First-principles data

Within r2SCAN+rVV10, the etch step *Zr + *OH + HF(g) + HF(g) → *Zr-F + HF(g) + H2O(g) (HF turning OH into H2O, with a second HF as the proton's relay) on hydroxylated monoclinic ZrO2(-111), with 2.3 terminal OH, 2.3 bridging OH and 2.3 H2O per nm² (1.33 nm² cell) is found to have a change in outward dipole moment per cell after the reaction step and removal of any gaseous product, relative to the surface before the step of -0.09 e Å. Within r²SCAN, interstitial carbon near the 4H-SiC(11̄00)/SiO₂ interface (interface 2, 0.6 Å into a-SiO₂, charge +2: bonded to 1 O + 1 Si, charge -2: bonded to 3 Si) (remark: one site in one model; one charge is only metastable; includes a wider rearrangement of the stack; its rebonding leaves an atom further out short of a bond; the defect moves or rebonds away from this site; the same calculation in HSE06 missed its lab check) is found to have a -1/-2 CTL referenced to the 4H-SiC VBM of 3.08 eV.